Task: estimate the PET-OMat-S (machine-learned potential) result for a two-dimensional crystal of VS₂.
Answer: lowest optical phonon at the zone centre (negative if imaginary) 207.0 cm⁻¹

Q: What does MACE-MPA-0 (machine-learned potential) give for Pt₃Pd₃Sb₂ [I4̄m2, no. 119]?
A: The lowest optical phonon at the zone centre (negative if imaginary) is 44.44 cm⁻¹.

Task: estimate the MACE-MPA-0 (machine-learned potential) result for MgNiTe₂ [P4̄m2, no. 115].
Answer: volume 28.9 Å³/atom

Task: estimate the HSEsol result for a two-dimensional crystal of SnS₂ (biaxial strain ε∥ = +2%).
Answer: calculated band gap 2.40 eV